orthorhombic SrMg4Zn (Pmma), V_Sr^×, 48-atom host supercell, chemical potentials taken from the elemental phases by DFT (PBEsol) → formation energy 2.1 eV
monoclinic Cd6SeTe5 (C2), I_Te (site 2 of 3), sublattice concentration 1/15 by DFT (PBEsol) → lattice constant a 7.642 Å, lattice constant b 4.503 Å, lattice constant c 20.57 Å, mean distance from the doped site to its 4 nearest neighbours 3.077 Å, change in volume per atom 1.103 %
trigonal SrRh2O6(11-20) surface (P-31m), thickness t = 10.4 Å by HSE06 hybrid DFT (remark: doubtful: the cells may be in different spin or electronic states, so their differences needn't come from the stated change) → calculated band gap 0.8 eV
MgAuZn2 (I-4m2), (100) surface, 10.1 Å film by rev-vdW-DF2 (remark: doubtful: it includes the strain energy of another functional's geometry) → surface energy 1.0 J/m2
monoclinic Ag8InGa2 (Cm) by MACE-MPA-0 (machine-learned potential) → transverse speed of sound in a polycrystal 1.303 km/s, elastic Debye temperature 167.2 K
monoclinic BaO6Br2 (C2/c), V_Ba^×, 36-atom simulation cell by r2SCAN+D4 → net spin moment of the cell 2 μB, largest spin moment on one atom 0.135 μB
wurtzstannite copper zinc germanium sulfide, vanadium substituting for zinc, sublattice concentration 1/4 by r2SCAN meta-GGA → substitution energy 0.3 eV
rhombohedral lithium niobate (R3c), Te_Li, sublattice concentration 1/8 by r2SCAN+D3(BJ) (remark: doubtful: the moment doesn't fit the electron count, so bands are partly filled on this k-mesh) → calculated widest gap near the Fermi level 2.314 eV, calculated gap between filled and empty levels 0.000 eV [experimental value: undoped LiNbO3 (R3c): optical gap 3.8 eV (single crystal, approximate, absorption edge at 330 nm)]
monoclinic Mg9La16Y2 (C2/m), two solute atoms near each other by r2SCAN meta-GGA → shortest distance between the two Y atoms 3.758 Å
orthorhombic yttrium tantalate (YTaO4) (Pmn21), (1 0 0)-oriented surface, thickness t = 7.1 Å by HSE06 hybrid DFT → electron affinity 1.9 eV
monoclinic hafnium trisulfide (HfS3) (P21/m), Mg_Hf, 12.5% Mg substitution by HSE06+D3 (remark: doubtful: the cells may be in different spin or electronic states, so their differences needn't come from the stated change) → mean distance from the doped site to its 8 nearest neighbours 2.763 Å, change in volume per atom 1.649 %
trigonal ordered Ba0.5Sr0.5PdGa (P-3m1), Si_Ga, sublattice concentration 1/8 by HISS → density of states within about 0.4 eV of the Fermi level 0.593 states/eV per atom
trigonal HfZrCN (P3m1) by rMS-RPBEl → density of states within about 0.4 eV of the Fermi level 0.222 states/eV per atom
tetragonal Mg2Pt4Pd2B (I4/mmm) by PET-OMAD-S (machine-learned potential) → volume 14 Å³/atom
BaSrSbCl (R3m) by HSE06 hybrid DFT → volume 38 Å³/atom
V2NbTa2C5 (I4/mmm), (110) surface, 4.3 Å film by r2SCAN meta-GGA → density of states within about 0.2 eV of the Fermi level 0.422 states/eV per atom